Task: estimate the r2SCAN result for Al3Cu2Ir2 (space group I4mm, no. 107).
Answer: atomic volume 13.1 Å³/atom

Q: What does MACE-MPA-0 (machine-learned potential) give for CrV8W3 (space group C2/m, no. 12)?
A: The atomic volume is 14.1 Å³/atom.